| crystal | case | method | remark | result |
|---|---|---|---|---|
| am-InGaZnO4 | Zn atom (bonded to 4 O; 3.79 Å from the defect) at an O vacancy holding one H (charge +1; as H on metal; the missing O was bonded to 2 Ga and 1 Zn; nearest metals Ga at 1.8 Å, Zn at 1.8 Å, Ga at 2.9 Å, Zn at 3.8 Å and Ga at 3.9 Å) | HSE06 on r2SCAN geometries | such values missed their lab check; a learned potential made the glass | ⁶⁷Zn NMR quadrupolar coupling parameter C_Q -31.4 MHz |
| bare Ir(111) | O atom (in C4MoO4; bonded to C; O-C 1.14 Å; one of 2 alike) of reacted Mo(CO)6 (split into C4MoO4 (on Ir) and 2 × CO (on Ir)), coverage 0.98 per nm² | r2SCAN on r2SCAN+rVV10 geometries | other products may be lower | O Bader charge (ground state) -1.13 e; final-state Bader charge of O, including the core-hole charge -0.72 e; screening electrons gained by the adsorbate with the core hole (Bader count, which overstates charge transfer) 0.87; initial-state ΔBE(O 1s) range across like atoms (max − min) 0.23 eV |
| zinc-blende aluminum monophosphide | Ni_i defect | r2SCAN with HSE06 band edges | a lower state may be missing; such peaks were too low in GaN | peak emission energy Eem for electron capture at charge +1 (if radiative) 1.32 eV |
| one Cr atom on free-standing pristine monolayer h-BN, at 4% biaxial tension | where it lands, in a periodic sheet of 72 atoms | r2SCAN+rVV10 | - | HOMO energy referenced to vacuum at the atom-bearing face -3.71 eV; LUMO level, with the atom-side vacuum level as zero -1.67 eV |